First-principles data

shorted metal-ferroelectric-metal structure of Pca2_1 HfO₂(111) with Ru(0001) as top and bottom electrodes, 6 cation planes thick, hcp Ru strained to fit the film, abrupt single-domain model, polarization counted from cubic fluorite, with 1/2 O removed and 1/2 N added for each outermost cation at its top interface, polarized toward the top interface by r2SCAN+rVV10 (remark: not checked against measurements; includes any change in the interface's reconstruction) → energy change from the stoichiometric interface (relative to O2 and N2 at 0 K, uncorrected) 2.02 eV per O replaced
shorted metal-ferroelectric-metal structure of Pca2_1 ZrO₂(001) with Mo(110) as top and bottom electrodes, 8 cation planes thick, bcc Mo strained to fit the film, abrupt single-domain model, polarization counted from cubic fluorite, with 1/2 O removed and 1/2 N added for each outermost cation at its top interface, polarized away from the top interface by r2SCAN+rVV10 (remark: not checked against measurements; includes any change in the interface's reconstruction) → energy change from the stoichiometric interface (relative to O2 and N2 at 0 K, uncorrected) 2.22 eV per O replaced
shorted metal-ferroelectric-metal structure of Pca2_1 ZrO₂(111) with Ru(0001) as top and bottom electrodes, 6 cation planes thick, hcp Ru strained to fit the film, abrupt single-domain model, polarization counted from cubic fluorite, with 1/2 O removed and 1/2 N added for each outermost cation at its top interface, polarized away from the top interface by r2SCAN+rVV10 (remark: not checked against measurements; includes any change in the interface's reconstruction) → energy change from the stoichiometric interface (relative to O2 and N2 at 0 K, uncorrected) 2.31 eV per O replaced